{"formula": "BaGaBi", "sg": "P63mc", "xc": "r²SCAN+rVV10", "electrons per atom (filled shells, Ba 5p)": 5.9, "band centre from the Fermi level (filled shells, Ba 5p) [eV]": -14.49, "electrons per atom (filled shells, Ga 4s)": 1.6, "band centre from the Fermi level (filled shells, Ga 4s) [eV]": -5.94, "electrons per atom (filled shells, Ga 4p)": 2.2, "electrons per atom (filled shells, Bi 6s)": 1.7}
{"formula": "Cs2SrPuCl6", "sg": "Pmmn, #59", "xc": "r²SCAN+U", "magnetisation [T]": 0.19}
{"formula": "Rb2Cu3PdF12", "sg": "R-3m, #166", "xc": "r²SCAN+U", "field gradient Vzz (Rb) [×10²¹ V/m²]": 0.41, "field gradient's asymmetry (Rb)": 0.41, "quadrupole coupling size (Rb) [MHz]": 1.32, "highest NQR line (Rb) [MHz]": 0.680, "field gradient Vzz (Cu) [×10²¹ V/m²]": -21.5, "field gradient's asymmetry (Cu)": 0.06}
{"formula": "La2Pd3AgSn4", "sg": "P-4m2, #115", "xc": "DFT (r2SCAN)", "mean Bader charge (La) [e]": 1.59, "mean Bader charge (Pd) [e]": -0.96, "mean Bader charge (Ag) [e]": -0.48, "mean Bader charge (Sn) [e]": 0.05}